First-principles data

Compound  Symmetry  Theory  Result
SnHg2ZnS4  I-42m, No. 121  DFT-PBEsol  calculated Eg^dir 1.454 eV
WVSi2  P-6m2, No. 187  DFT (LDA)  calculated band gap 0.0 eV